Calculated properties

When the Ir_Si defect in zinc-blende Si₀.₅Ge₀.₅ (atomically ordered alloy, net magnetization 1 μB/cell (q = 0), 0 μB/cell (q = -1)) is calculated with HSE06 hybrid DFT (remark: the same atoms are lower as another defect; the spin is unsure), the total mass-weighted distortion ΔQ (0/-1) is 3.35 amu^½ Å and the maximum displacement of any atom between the q = 0 and q = -1 geometries is 0.15 Å.

When the gas-phase insertion SiCl(CH3)3 + SiHCl → CH3SiHClSiCl(CH3)CH3 is calculated with ωB97M-V//ωB97X-D3(BJ), the transmission coefficient κ (Eckart tunneling, highest TS, 100 °C) is 1.1, the transmission coefficient κ (Eckart tunneling, highest TS, 200 °C) is 1, the transmission coefficient κ (Eckart tunneling, highest TS, 300 °C) is 1 and the transmission coefficient κ (Eckart tunneling, highest TS, 400 °C) is 1.

We ran B2GP-PLYP-D3(BJ)//ωB97X-D3(BJ) on the gas-phase ion-pair formation e⁻ + Si(GeH3)(NMe2)3 → Si(NMe2)3⁺ + GeH3⁻ + e⁻ (remark: not checked against measurements) and found that its minimum energy thermochemically required for the reaction at 0 K is 6.54 eV.

We ran r2SCAN-D4//ωB97X-D3(BJ) on the reactant complex of the gas-phase insertion MoCp2Cl2 + SiF2 → Mo(SiClF2)Cp2Cl (2S+1 = 1) (remark: not checked against measurements) and found that its H(298 K) − ΣH(free reactants, 298 K) is -74.8 kJ mol⁻¹.

When antimony interstitial in amorphous Ti₄₂Si₈N₅₀ (initially placed in the largest voids and relaxed, averaged over sites) is calculated with r2SCAN meta-GGA (remark: a learned potential made the glass), the Bader charge of Sb at its equilibrium site is -0.55 e, the Bader volume of Sb at its equilibrium site is 29.8 Å³, the m_Sb at the local minimum is 0 μB and the shortest interatomic distance from Sb after relaxation is 2.45 Å.

When Sb_Al at the 60° 1/2⟨110⟩ dislocation in aluminum (Fm3̄m) (b = 1/2⟨110⟩, ξ ∥ ⟨110⟩, (111) glide plane, defect repeated periodically every 8.5 Å along the line) is calculated with RPBE on PBEsol geometries (remark: the same calculation in r2SCAN missed its lab check), the binding energy to the dislocation (positive = attractive) is 0.48 eV.

When an O atom (neighbours Ga at 1.91 Å (which has 5 O), In at 2.06 Å (6 O), In at 2.18 Å (6 O), In at 2.32 Å (6 O); 2.36 Å from the defect) at an O vacancy (charge +2; the missing O was bonded to 3 In and 1 Zn; nearest metals In at 2.3 Å, In at 2.3 Å, Zn at 2.5 Å, In at 2.5 Å and Ga at 3.4 Å) in amorphous In-Ga-Zn-O (In:Ga:Zn = 3:2:1) (convolved with a 1 eV broadening function, energies calibrated on the observed peak of ZnO) is calculated with r2SCAN with half a core hole (remark: not checked against measurements; a learned potential made the glass; includes a lasting rearrangement of the glass), the peak absorption cross section at the oxygen K edge (1st peak out of 4) is 1.29 Mb, the X-ray absorption cross-section σ at the 2nd of 4 O K-edge peaks is 0.93 Mb, the σ_peak (O K-edge XAS, peak 3 of 4) is 0.74 Mb and the photoabsorption cross-section σ at O K-edge peak 4 of 4 is 0.41 Mb.

When the (Si_Al–C_N) defect complex in wurtzite aluminum nitride (charge +1, spin 1/2, about Cs symmetry, nucleus: Al with 4 N at 1.88 to 1.94 Å, 2.95 Å from the atom with the most spin) is calculated with r2SCAN on HSE06 geometries (remark: the isotropic part lacks core polarization), the a_iso(²⁷Al) is 7.50 MHz and the ²⁷Al anisotropic hyperfine constant b (A∥ = a + 2b) is 0.34 MHz.

We ran r2SCAN+rVV10 on rev-vdW-DF2 geometries on an ordered monolayer of the alcohol C12H26O (R-OH → RO* + H*, R = dodecyl, H* on a surface anion) on bare rutile SnO2(110) (2.33 molecules per nm², 1 per cell) (remark: this kind of calculation missed its lab check; sensitive to the slab's thickness; such changes were mostly too negative) and found that its work function shift ΔΦ on coating (vacuum-level step, excluding band bending) is -1.27 eV.

When wurtzite ZnO with Ga on 8.33% of the cation sites and compensating vacancies on 4.17% of the cation sites (stress-free, one quasi-random Zn42Ga4O48 cell, uniform polarization reversal through the layered hexagonal structure) is calculated with r2SCAN+rVV10, the spontaneous polarisation along c, taken as half the switched charge is 84.3 μC/cm2, the average anion displacement during polarization switching, measured against the cations is 1.228 Å and the path-averaged Z* per anion is -2.00 e.

When an O atom (bonded to 3 Ga; 2.85 Å from the defect) at interstitial H (charge -1; as H on metal; nearest metals Ga at 1.6 Å, Ga at 1.8 Å, Ga at 2.8 Å, Ga at 2.8 Å and Ga at 3.0 Å) in amorphous-phase Ga₂O₃ is calculated with r2SCAN meta-GGA (remark: not checked against measurements; a learned potential made the glass; usually not the lowest form at this charge; includes a lasting rearrangement of the glass; without the cell's charged background, about 0.2 eV higher per unit of positive charge; with the core hole its sign may differ), the ΔE_B(O 1s, initial state) with respect to the pristine-film O average is 0.20 eV and the O 1s binding energy shift in the initial-state approximation, relative to the same atom without the defect is 0.09 eV.

We ran TASK on r2SCAN+rVV10 geometries on Tc-substituted 2H-WS₂ (P63/mmc, 4.17% of W replaced, N_Tc = 7.7×10²⁰ cm⁻³) (bulk van der Waals crystal, ordered neutral dopants, lattice fixed at undoped-host r2SCAN+rVV10 values, mm2 (C2v) site, without spin-orbit coupling) (remark: not checked against measurements; another form is close in energy, and other methods may prefer it) and found that its separation above the conduction band edge of the valley at 0.25 of the way from K to H, undoped host is 0.023 eV and its shift on doping of the conduction valley located 0.25 of the way from K to H relative to the conduction band minimum is -0.025 eV.

We ran RPBE//rev-vdW-DF2 on H₂ adsorbed on Mo(321) with a precoverage of 3.0 (CH₃)₃CN nm⁻² (slab cell with a surface area of 1.67 nm²) (remark: the same calculation in rev-vdW-DF2 missed its lab check on clean surfaces; the layer rearranges into a higher form than its reference, and a lower one may exist; an adsorbed state may be short-lived; it may split as it lands; the layer has a lower arrangement that the search missed; the search may have missed a lower arrangement of the layer; the clean surface's cell may differ in width) and found that its adsorption energy relative to that on the clean surface (positive = destabilized) is 0.65 eV.

When an O atom (neighbours Zn at 1.90 Å (which has 4 O), Zn at 1.95 Å (4 O), Zn at 2.01 Å (4 O), In at 2.16 Å (5 O)) in amorphous In-Zn-O with In:Zn = 1:3 (pristine, quenched model 7, 1 eV broadening, energies calibrated against the measured ZnO peak) is calculated with r2SCAN with a full core hole (remark: not checked against measurements; a learned potential made the glass), the peak absorption cross section at the oxygen K edge (1st peak out of 2) is 1.07 Mb and the X-ray absorption cross-section σ at the 2nd of 2 O K-edge peaks is 0.50 Mb.

We ran r2SCAN+rVV10 on CoCp2 adsorbed on θ-TaN(0001), with a full layer of NH in the places of the next N (molecular adsorbate, areal density 1.12 nm⁻²) (remark: the program warned about an electronic state; an idealized termination) and found that its surface deformation energy is 0.00 eV, its distortion energy of the adsorbate, E_dist,ads is 0.00 eV, its interaction energy between the distorted adsorbate and distorted surface is -0.63 eV and its nonlocal dispersion contribution to the adsorption energy is -0.49 eV.

We ran RPBE//r2SCAN+rVV10 on the reaction SiH2CH3* + H* → SiH2* + CH4(g) (elimination from an adsorbed fragment; the group's CH3 leaves with the other site's H) at the two atoms of one dimer (Ge-SiH2CH3 and Ge-H) on otherwise H-passivated Ge(001)-2×1 surface (in-plane supercell area 2.56 nm²) (remark: not checked against measurements; the path's product lies well above the lowest) and found that its energy change of reaction, final state = separated products is 1.24 eV, its pre-desorption reaction energy (to adsorbed products) is 1.32 eV and its product desorption energy is -0.07 eV.

When the Nb_Al defect in ordered In₀.₇₅Al₀.₂₅As (P4̄3m) (alloy with an ordered atomic arrangement) is calculated with G0W0 from r2SCAN + r2SCAN+rVV10 relaxation energies (remark: spin-orbit coupling matters here, and is left out; less sure for a partly filled d or f shell; a charge may not be stable; not converged with the cell's size; not checked against measurements), the charge-state transition level (+1/+2) referenced to the VBM is 0.45 eV.

We ran r2SCAN ΔSCF on r2SCAN+rVV10 geometries on an O atom (bonded to C; O-C 1.16 Å) of intact adsorbed dicobalt hexacarbonyl tert-butylacetylene on bare β-Si3N4(0001) (coverage 0.67 per nm²) (remark: not checked against measurements; the surface is metastable, as it has a lower form; partly dissociated, with a bond stretched by over 18%; at best metastable, as a reacted form is lower; a bond of the surface opens) and found that its core-level O 1s binding-energy shift (relative to O bonded to C in gaseous CCTBA) is -1.83 eV, its initial-state part of the O 1s shift (relative to O bonded to C in gaseous CCTBA) is -0.42 eV and its final-state (screening) part of the O 1s shift (relative to O bonded to C in gaseous CCTBA) is -1.41 eV.

When an unsupported 1.09-nm-thick nanosheet with (112) faces, made of niobium phosphide (I4₁md) ([111̄] transport at 300 K, asymmetrically terminated film of 10 atomic planes, Nb-terminated top side decorated with ordered O adatoms at an areal density of 3.4 nm⁻²) is calculated with PBEsol + non-self-consistent spin-orbit coupling on rescaled r2SCAN geometries (remark: not checked against measurements), the ballistic-limit G/W is 2.29 G₀/nm, the ballistic conductance normalised to cross-sectional area is 0.163 ×10¹⁵ S/m², the specific ballistic conductance (G/A) divided by its bulk value is 4.63 and the conductivity relative to bulk at the same constant relaxation time is 2.64.

When the Sc_Ga defect in CuAu-type In₀.₅Ga₀.₅As (In and Ga in alternate (001) planes (the real alloy is mostly random), charge 0, atom: As with 1 Ga at 2.45 Å, 1 Sc at 2.62 Å and 2 In at 2.62 Å, 2.6 Å from the defect) is calculated with PBEsol ΔSCF on r2SCAN geometries (remark: such values missed their lab check; one k-point can split like atoms by about 0.3 eV), the As 3d core-electron binding energy shift (ΔCEBE) relative to the pristine lattice is -0.27 eV.

When the (Hf_Y–F_O) defect complex in cubic yttria (charge -2, spin 1, on the Y site with 6 O at a mean 2.28 Å, about C1 symmetry, nucleus: Y with 6 O at 2.28 to 2.35 Å, 3.75 Å from the atom with the most spin) is calculated with PBEsol on HSE06 geometries, the spin density integrated over the atom's Voronoi cell is 0.163 electrons.

When the reaction O-Sn(OMe)3* + H2O → O-Sn(OH)(OMe)2* + MeOH (co-reactant's ligand exchange; following O-H* + Sn(OMe)4 → O-Sn(OMe)3* + MeOH; the grafted Sn is bonded to one O and one OH of the surface) on wurtzite ZnO(0001) with a bridging hydroxyl coverage of 5.6 OH/nm² (in-plane supercell area 1.08 nm²) is calculated with rev-vdW-DF2//r2SCAN+rVV10 (remark: r2SCAN+rVV10 missed its lab check on barriers; a higher saddle may lie on the way; the barrier may be largely the molecule's release from another site; the polar slab has an unscreened field), the activation barrier from the adsorbed state is 0.86 eV, the apparent activation energy (TS relative to the separated reactants) is -0.33 eV, the backward barrier from the adsorbed products is 0.25 eV and the overall reaction barrier, maximum energy rise from any state to a subsequent state, including product desorption is 1.17 eV.

When CH₃CH₂OH adsorbate on Ru(0001) predosed with 2.9 tmm per square nanometre (1.02 nm² cell, tmm: trimethylenemethane) is calculated with optB88-vdW//rev-vdW-DF2 (remark: the same calculation in rev-vdW-DF2 missed its lab check on clean surfaces), the adsorption energy (negative values indicate binding) is -0.41 eV.

When an N atom (in a molecule with no bond to the surface; bonded to 2 H and N; accepting an H bond from O; one of 2 alike) of intact adsorbed N2H4 on Si(100)-(2×1) with every dimer capped by one OH and one H, the OH groups aligned on one side of the row (θ = 0.85 nm⁻²) is calculated with r2SCAN ΔSCF on r2SCAN+rVV10 geometries (remark: not checked against measurements; the surface is metastable, as it has a lower form), the chemical shift ΔE_b of the nitrogen 1s binding energy relative to nitrogen bonded to 2 hydrogen atoms and to nitrogen in N₂H₄ vapour is -0.35 eV, the ΔBE_initial-state(N 1s) vs. N bonded to 2 H and N in N₂H₄(g) is 1.59 eV and the core-hole screening contribution to the N 1s binding energy shift with respect to N bound to 2 H and another N in gaseous N₂H₄ is -1.94 eV.